{"formula": "CuPdTe", "sg": "Pnma", "xc": "r²SCAN", "bulk modulus K [GPa]": 85}